Simulation summary

Calculations on anatase TiO2 with 1 Zr for Ti in 8 formula units ((101) film at -2% biaxial strain, space group Cm, the ideal anatase cell's axes) with DFT (PBEsol) (remark: not checked against measurements; includes local shifts around the defects) yield an avg. Ti polar shift ∥ a of 0.024 Å, an average Ti polar off-centering along b of 0.000 Å and an average Ti polar off-centering along c of 0.001 Å. With vdW-DF2, we obtain for Zr(NMe2)4 adsorbed on bare Rh(111) (coverage 1.01 × 10¹⁴ cm⁻², molecular state) a shortest Zr(adsorbate)-Rh(surface) bond length of 2.90 Å. Calculations on the reaction C2H4(g) → C2H4* (addition to dangling bonds; one C atom bonds to the bare site) at a bare C atom on otherwise H-terminated diamond (111) surface (adjacent C-H group, surface supercell of 0.88 nm²) with r²SCAN+rVV10 (remark: not checked against measurements) yield a reactant adsorption energy (negative if bound) of -0.19 eV and a ΔE_rxn from the separated reactants to the product of -0.63 eV. With rev-vdW-DF2, we obtain for C₂H₄ on Al-terminated γ-TiAl(110) (remark: this method missed its lab check) an adsorption energy, with more negative values meaning stronger binding of -0.31 eV and a reaction energy of formation from gaseous CH₄ and gaseous H₂ of 2.05 eV. With PBEsol on r²SCAN+rVV10 geometries, we obtain for Si in place of Hf at the 180° domain wall on (110) in polar orthorhombic (Pca21) Hf0.5Zr0.5O2 (with the tetragonal pattern reversed and the polar layers in register, cations ordered in planes that alternate along c, charge 0, defect at (0, 0, 0) of the non-polar parent's cell, one defect per 74 Å² of wall) (remark: not checked against measurements; the wall is held partway through a step, so it depends on the defects' spacing) a defect–domain-wall binding energy (positive = attractive) of 0.339 eV. Calculations on a layer of adsorbed CO on aluminum-terminated Al₃Ti (110) (simulation cell of 1.4 nm² in the surface plane) with optB88-vdW//rev-vdW-DF2 (remark: not checked against measurements; the surface itself rearranges; at best metastable in rev-vdW-DF2; a forced packing, past saturation) yield an average chemisorption or physisorption energy per adsorbate at 15.0 per nm², negative if bound of -0.65 eV. With HSE06 ΔSCF on r²SCAN+rVV10 geometries, we obtain for a Cl atom (in Cl2HSi; bonded to Si; one of 2 alike) of reacted SiHCl3 (split into Cl2FHSi (with F from the slab, with no bond to the surface) and Cl (on Si)) on 2×1-reconstructed Si(100) slab with both atoms of every dimer singly F-terminated (coverage = 0.85/nm2) (remark: its lab check passed, but had no case like this; other products may be lower) a Cl 2p3/2 core-level binding energy (CLBE, from the surface's pre-adsorption vacuum level, aligned to one measured peak) of 205.90 eV. Calculations on the reaction Si-CH3 + H2O → Si-OH + CH4 of one molecule with one Si-CH3 bond in amorphous organosilicate dielectric (SiCOH) averaging 0.33 methyl groups per silicon atom (simulated as Si₃₀C₁₀O₅₅H₃₀) (minimum from a search over such bonds) with r²SCAN+rVV10 (remark: barely checked against measurements; the glass is a bond-switching model; probably about 0.2 eV too low, to judge by coupled cluster on molecules) yield a relative TS energy ΔETS (w.r.t. the gas-phase reactant and guest-free glass) of 1.40 eV. Calculations on polar orthorhombic (Pca21) Hf0.5Zr0.5O2 with Ti on 6.25% of the cation sites ((001) film at -3% biaxial strain, one quasi-random Hf15Zr15Ti2O64 cell) with r²SCAN+rVV10 yield an average effective coordination number of Ti of 6.3, a mean Ti bond length of 2.013 Å, an average effective coordination number of Hf of 6.8, a mean Hf bond length of 2.107 Å, an average effective coordination number of Zr of 6.7 and a mean Zr bond length of 2.118 Å. With r²SCAN+rVV10//rev-vdW-DF2, we obtain for the dissociation of adsorbed CH₃Br into adsorbed CH₃ and adsorbed Br on the Si-terminated (021) surface of C49-TiSi₂ (indexed with a < c < b) (remark: not checked against measurements) an energy change of the surface reaction, each species adsorbed on its own of -2.51 eV. With r²SCAN+rVV10, we obtain for the reaction Si-O + H2O → Si-OH + H-O of one molecule with one Si-O bond in OSG (SiCOH) with two methyl groups per three Si atoms (modeled as Si₂₇C₁₈O₄₅H₅₄) (one typical scissile bond of 1.61 Å in the bare host, first coordination shell of the Si to be attacked: 4 O, of the leaving O: 2 Si subtending 145°) (remark: the glass is a bond-switching model) a net charge on the attacked Si by Bader partitioning of 3.27 e and a net Bader charge on the departing O of -1.64 e. Calculations on the gas-phase electron-impact dissociative ionization e + GaCl(NH₂) → Ga(NH₂)⁺ + Cl + 2e with CCSD(T)//ωB97X-D3(BJ) (remark: not checked against measurements) yield a reaction threshold energy from thermochemistry at 0 K of 10.97 eV. Calculations on the reaction MoOCl4 → MoOCl3* + Cl* at a full inhibitor layer of ethanol (bound by EtOH → C2H5O* + ½ H2; 6.7 per nm²) on clean W(110) (in-plane cell area 1.48 nm², pressure of the gas 10 Pa) with transition-state theory on optB88-vdW//r²SCAN+rVV10 (remark: not checked against measurements; each molecule is taken to wait as the bound ion; from a constrained structure, not a true saddle; includes a rearrangement of the surface; the adsorbed precursor is ionized, so this holds only at about one per cell; the top may be a constrained point on the way into the layer; with estimated vibrations) yield a log10 of the net rate per site in s⁻¹ at 250 °C, ignoring competing reactions of -7.7, a log10 of the net rate per site in s⁻¹ at 400 °C, ignoring competing reactions of -3.3 and a log10 of the net rate per site in s⁻¹ at 550 °C, ignoring competing reactions of -2.5. Calculations on a pair of neutral K and Ru atoms in vacuum (lowest-energy state found, with respect to the isolated atoms) with scalar-relativistic CCSD(T) (remark: not checked against measurements; less sure, as one determinant describes the pair poorly) yield an energy relative to the separated atoms at R = 1.8 Å of 2.784 eV. With a collision-limit estimate on ωB97M(2)//PBE0-D3(BJ), we obtain for the gas-phase reaction AlH2(OMe) → AlH(OMe) + H (remark: not checked against measurements) a log10 of the upper limit to the high-pressure-limit rate constant (s⁻¹) at 200 °C of -22.5, a log10 of the upper limit to the high-pressure-limit rate constant (s⁻¹) at 300 °C of -15.7 and a log10 of the upper limit to the high-pressure-limit rate constant (s⁻¹) at 400 °C of -10.9. With B3LYP-D4/C-PCM with no outer waters, we obtain for aqueous [WOF3(OH)(H2O)] (distorted octahedral, singlet) a minimum tungsten-to-fluorine bond distance of 1.898 Å, a longest W–F bond of 1.914 Å, a length of the terminal W–oxo bond of 1.700 Å, a W–O(hydroxide) bond distance of 1.872 Å and a W–O(water) bond distance of 2.337 Å.